First-principles data

With PBE, we obtain for tetragonal Ti3Ni4Sb4 in I-42m a crystal density of 7.00 g/cm3 and an atomisation energy per atom of 4.71 eV/atom.

With r²SCAN+U, we obtain for monoclinic Sr2Mn(PO4)(P2O7) in P2_1/c a crystal density of 3.85 g/cm3 and an E_compound − E_competing phases of -7 meV per atom.

Calculations on Cs5Al2F11 in P4/mmm with r2SCAN yield a crystal density of 4.71 g/cm3, an E_compound − E_competing phases of 98 meV per atom and an atomisation energy per atom of 4.48 eV/atom.

Calculations on monoclinic MnFeF6 in C2 with r²SCAN+U yield a crystal density of 3.70 g/cm3.

With PBE, we obtain for monoclinic HfZrSiO6 in C2 a crystal density of 5.99 g/cm3 and an atomisation energy per atom of 7.18 eV/atom.

With r2SCAN, we obtain for tetragonal Mg2SiS4 in I-4 a crystal density of 2.18 g/cm3 and an atomisation energy per atom of 4.08 eV/atom.

With r²SCAN+rVV10, we obtain for tetragonal YGeTe in P4/nmm a crystal density of 6.37 g/cm3, an E_compound − E_competing phases of 133 meV per atom, an atomisation energy per atom of 4.67 eV/atom and a density of states at the Fermi level of 0.47 per eV per atom.

Calculations on rhombohedral NiMnRh2O6 in R3 with r²SCAN+U yield a crystal density of 6.85 g/cm3 and an E_compound − E_competing phases of 6 meV per atom.

Calculations on Ca2BeWN4 in I-4 with r²SCAN+rVV10 yield a crystal density of 5.27 g/cm3, an E_compound − E_competing phases of 5 meV per atom and an atomisation energy per atom of 5.61 eV/atom.

With r2SCAN, we obtain for trigonal KLu2AuO4 in P-3m1 a crystal density of 8.76 g/cm3, an E_compound − E_competing phases of 57 meV per atom and an atomisation energy per atom of 5.75 eV/atom.

Calculations on Cs2TiVBr6 in P-3m1 with r²SCAN+U+rVV10 yield a crystal density of 4.41 g/cm3 and an E_compound − E_competing phases of 10 meV per atom.

Calculations on orthorhombic OsSi3P3H in Cmc2_1 with r2SCAN yield a crystal density of 5.05 g/cm3, an E_compound − E_competing phases of 76 meV per atom and an atomisation energy per atom of 4.60 eV/atom.